formula  symmetry  functional  calculated Eg − STH level depth [eV]
monoclinic Cs2GeCl4  C2/m, No. 12  derived from HSE06, and from the study of self-trapping (r²SCAN+rVV10, with the carrier's self-interaction removed)  2.00
triclinic Sn2K3CsCl8  P1, No. 1  derived from HSE06, and from the study of self-trapping (r²SCAN+rVV10, with the carrier's self-interaction removed)  1.70